Computed values

Compound  Space group  System  Theory  Remark  Bulk modulus K [GPa]  observed
Ga$_2$In$_4$Sb$_3$As$_3$  P-4m2  1/1 SL  PET-OMat-S (machine-learned potential)  -  44  -
Nb$_6$InMg  Pm-3  1/1 SL  PET-MAD-S 1.6 (machine-learned potential)  -  133  -
WCs$_2$Br$_3$Cl$_3$  R-3m  2/2 SL  MACE-MPA-0 (machine-learned potential)  -  6  -
Si6GeCSn4  Pm  1 + 1 superlattice  MACE-MPA-0 (machine-learned potential)  doubtful: it relaxed to a cell whose proportions differ from the given one's by over 8%  57  -
ZrNbCN  Pmm2  2 + 2 superlattice  PET-OMat-S (machine-learned potential)  -  247  -
GaAs  -  -  PET-MAD-S 1.6 (machine-learned potential)  -  63  bulk modulus = 75.5 GPa (300 K, adiabatic)
BaAgBi  P63/mmc  -  PBE  -  33  -
MgZnCd2Te4  P-4m2  1 + 1 superlattice  PET-MAD-S 1.6 (machine-learned potential)  -  39  -